Computed values

| formula | case | functional | remark | result |
|---|---|---|---|---|
| the reaction Ru(MeCp)2* → Ru(cyclo[C(CH2)CHCHCHCH])(MeCp)* + H* on Ru(0001) precovered with 7.5 O per nm² | 1.59 nm² cell | harmonic transition-state theory on rev-vdW-DF2 | this method missed its lab check on clean surfaces' barriers; the barrier may be too high, as the path starts above the reactants' lowest state; may be too fast, as any rise to the separated fragments isn't counted | log10 of the forward rate coefficient in s⁻¹ at 200 °C 4.7; log10 of the forward rate coefficient in s⁻¹ at 300 °C 6.2; log10 of the forward rate coefficient in s⁻¹ at 400 °C 7.2 |
| reaction Rh(C2H4)2(acac)* → Rh(C2H4)(acac)* + C2H4* on Rh(111) precovered with 7.6 CO per nm² | 1.57 nm² cell, acac: acetylacetonate | harmonic transition-state theory on optB88-vdW//rev-vdW-DF2 | the same calculation in rev-vdW-DF2 missed its lab check on clean surfaces' barriers; the barrier may be far too high, as the path may not begin at the reactant's lowest pose; a lower path may have been missed; no saddle was found on the path; may be too fast, as any rise to the separated fragments isn't counted | log10 of the forward rate coefficient in s⁻¹ at 200 °C 8.7; log10 of the forward rate coefficient in s⁻¹ at 300 °C 10.1; log10 of the forward rate coefficient in s⁻¹ at 400 °C 11.0 |
| breakdown of Ir(CH₂CHCH₂)₂(CH₂CHCH) already adsorbed on iridium (100) into Ir(CH₂CHCH₂)₂* and CH₂CHCH* | - | harmonic transition-state theory on r2SCAN+rVV10//rev-vdW-DF2 | the same calculation in rev-vdW-DF2 missed its lab check on barriers | log10 of the forward rate coefficient in s⁻¹ at 200 °C 10.0; log10 of the forward rate coefficient in s⁻¹ at 300 °C 10.6; log10 of the forward rate coefficient in s⁻¹ at 400 °C 11.0; log₁₀(k_−1/s⁻¹), reverse step, per site with θ = 1 for each reacting adsorbate, T = 300 °C 2.1 |